Calculated properties

[DFT (r2SCAN)] triclinic ZrIn4Te4 in P-1: minimum optical phonon frequency ω_min at the Γ point (imaginary modes negative) = 25.22 1/cm